Simulation summary

[HSE06 hybrid DFT] F interstitial near the amorphous Al₂O₃/amorphous InGaZn₄O₇ interface, 7.0 Å into the amorphous InGaZn4O7 from interface 1, bonded to 1 In + 1 Zn at charge +1, bonded to 1 In + 1 Zn at charge -1 (remark: one site in one model; shallow levels aren't counted; a charge that is stable in HSE06 wasn't tried in r2SCAN): stable charge with the Fermi level at the VBM of amorphous InGaZn4O7 = 1 e, stable charge with the Fermi level at the CBM of amorphous InGaZn4O7 = -1 e
[HISS] interstitial Ag near the interface of amorphous HfO2 on amorphous InGaZn4O7, 3.7 Å into the amorphous InGaZn4O7 from interface 2, bonded to 4 O at charge +5, bonded to 3 O + 3 Zn at charge +1 (remark: one site in one model; shallow levels aren't counted; includes a wider rearrangement of the stack; the defect moves or rebonds away from this site; its depth differs with its charge): stable charge with the Fermi level at the VBM of amorphous InGaZn4O7 = 5 e, stable charge with the Fermi level at the CBM of amorphous InGaZn4O7 = 1 e